First-principles data

formula, case, functional, remark, result
"aqueous cleavage of the Si-O bond of Si(OH)-O at a corner of the prism Si6O9, on the edge between its two triangles, whose other corners bear H (a cluster model of SiO2) by H3PO4", "3 further explicit waters, etchant at 1 mol/L, associative path", r2SCAN-D4/SMD//B3LYP-D4, this method missed its lab check, "Gibbs energy barrier at 25 °C (largest rise from the reactants or any minimum reached first) 78.0 kJ/mol; log10 of the Eyring rate per bond in s⁻¹ (25 °C, 1 mol/L of etchant) -0.9"
the aqueous cleavage of the Si-O bond of SiF3-OB(OH)3⁻ (a cluster model of borosilicate glass) by HF, "3 further explicit waters, etchant at 1 mol/L, associative path", r2SCAN-D4/SMD//B3LYP-D4, this method missed its lab check, "Gibbs energy barrier at 25 °C (largest rise from the reactants or any minimum reached first) 24.0 kJ/mol; log10 of the Eyring rate per bond in s⁻¹ (25 °C, 1 mol/L of etchant) 8.6"
the aqueous cleavage of the Si-N bond of Si(NHSiH3)3-NH2 (a cluster model of silicon nitride) by HF, "3 further explicit waters, etchant at 1 mol/L, associative path", ωB97M-V/C-PCM//B3LYP-D4, this method missed its lab check; ωB97M-V's Si-N barriers are far below those from measured etch rates, "Gibbs energy barrier at 25 °C (largest rise from the reactants or any minimum reached first) 24.3 kJ/mol; log10 of the Eyring rate per bond in s⁻¹ (25 °C, 1 mol/L of etchant) 8.5"
"Si-N bond breaking by H2O (H3PO4-assisted, aqueous, Si3N4 cluster model Si(NH2)3-NHSi(OH)3)", "3 further explicit waters, etchant at 1 mol/L, an alternative to the lowest path found, associative path", LC-ωPBE-D3(BJ)/SMD//B3LYP-D4, this method missed its lab check; ωB97M-V's Si-N barriers are far below those from measured etch rates, Gibbs energy barrier at 25 °C (largest rise from the reactants or any minimum reached first) 54.1 kJ/mol
the aqueous cleavage of the Ge-Ge bond of GeH2(GeH3)-GeH3 (a cluster model of germanium) by two HF, "3 further explicit waters, etchant at 1 mol/L, its parts already together, direct path with no adduct", LC-ωPBE-D3(BJ)/SMD//B3LYP-D4, this method missed its lab check; ωB97M-V's barriers for Ge and SiGe are far above those from measured etch rates, "Gibbs energy barrier at 25 °C (largest rise from the reactants or any minimum reached first) 175.0 kJ/mol; log10 of the Eyring rate per bond in s⁻¹ (25 °C, 1 mol/L of preassociated etchant) -17.9"
"Si-O bond breaking by acid hydrolysis (H3O⁺, aqueous) in the Si(OSiH3)(OH)F-OSiH3 cluster model of SiO2", "3 further explicit waters, etchant at 1 mol/L, associative path", ωB97M-V/C-PCM//B3LYP-D4, "this method missed its lab check; probably too high, as the hydronium must stay beside the bond", "Gibbs energy barrier at 25 °C (largest rise from the reactants or any minimum reached first) 92.6 kJ/mol; log10 of the Eyring rate per bond in s⁻¹ (25 °C, 1 mol/L of etchant) -3.4"
aqueous cleavage of the Ge-O bond of Ge(OH)3-OSiH3 (a cluster model of SiGe's oxide) by H2O2 (keeping its O-O bond), "3 further explicit waters, etchant at 1 mol/L, an alternative to the lowest path found, associative path", DLPNO-CCSD(T)/CBS//B3LYP-D4 plus ωB97M-V/SMD solvation, this method missed its lab check, Gibbs energy barrier at 25 °C (largest rise from the reactants or any minimum reached first) 91.9 kJ/mol
wet-chemical oxidation of the Si-H bond in a SiH(GeH3)F-H cluster representing SiGe by aqueous HO2⁻, "3 further explicit waters, etchant at 1 mol/L, multistep oxidation", DLPNO-CCSD(T)/CBS//B3LYP-D4 plus ωB97M-V/SMD solvation, this method missed its lab check, "Gibbs energy barrier at 25 °C (largest rise from the reactants or any minimum reached first) 53.5 kJ/mol; log10 of the Eyring rate per bond in s⁻¹ (25 °C, 1 mol/L of etchant) 3.4"
the aqueous cleavage of the Si-N bond of Si(NH2)2(OH)-N(SiH3)2 (a cluster model of silicon nitride) by HF with H3O⁺, "3 further explicit waters, etchant at 1 mol/L, its parts already together, associative path", ωB97M-V/SMD//B3LYP-D4, "this method missed its lab check; probably overstates the barrier, as another protonated group would leave first; ωB97M-V's Si-N barriers are far below those from measured etch rates", "Gibbs energy barrier at 25 °C (largest rise from the reactants or any minimum reached first) 43.6 kJ/mol; log10 of the Eyring rate per bond in s⁻¹ (25 °C, 1 mol/L of preassociated etchant) 5.1"
Si-C cleavage by F⁻(aq) in SiF3-CH2SiH3 (cluster model for SiC or SiCO), "3 further explicit waters, etchant at 1 mol/L, an alternative to the lowest path found, associative path", DLPNO-CCSD(T)/CBS//B3LYP-D4 plus ωB97M-V/SMD solvation, "this method missed its lab check; rough, as a constrained structure stands in for a saddle", Gibbs energy barrier at 25 °C (largest rise from the reactants or any minimum reached first) 135.0 kJ/mol
hafnium silicate model compound Si(OH)3-OHf(OH)3 undergoing Si–O cleavage by OH⁻ in aqueous medium, "3 further explicit waters, etchant at 1 mol/L, an alternative to the lowest path found, associative path", LC-ωPBE-D3(BJ)/SMD//B3LYP-D4, "this method missed its lab check; the metal has fewer neighbors than in many solids, so may react far more easily than its film; the metal may hold too few waters; forms with a further bridge, which can be much lower, were left out", Gibbs energy barrier at 25 °C (largest rise from the reactants or any minimum reached first) 76.8 kJ/mol
"Si-Ge bond breaking by acid hydrolysis (H3O⁺, aqueous) in the SiH2(GeH3)-GeH3 cluster model of SiGe", "3 further explicit waters, etchant at 1 mol/L, direct path with no adduct", PBE0-D3(BJ)/SMD//B3LYP-D4, "this method missed its lab check; probably too high, as the hydronium must stay beside the bond; ωB97M-V's barriers for Ge and SiGe are far above those from measured etch rates", "Gibbs energy barrier at 25 °C (largest rise from the reactants or any minimum reached first) 163.1 kJ/mol; log10 of the Eyring rate per bond in s⁻¹ (25 °C, 1 mol/L of etchant) -15.8"